DFT results

Q: What does LDA give for PdNiSi2(100) surface [P21, monoclinic] (4.5 Å thick film)?
A: The workfunction is 4.99 eV.

Task: estimate the PBE result for H_{i}[0] in ordered Ge1.5Si1.5N4 [P-6, hexagonal] (28-atom simulation cell).
Answer: displacement d_max of the most displaced host atom 0.600 Å

Task: estimate the PBE result for C_{N} (site 2 of 4) in alpha-Si3N4 (substitution level 1/16).
Answer: substitution energy E_sub 3.02 eV

Q: What does PBE give for orthorhombic SrCuO2(001) surface (8.0 Å thick film)?
A: The mean nearest-neighbour distance is 2.037 Å, the distance between the top and bottom atomic planes of the slab is 6.132 Å and the minimum distance between any two atoms is 1.875 Å.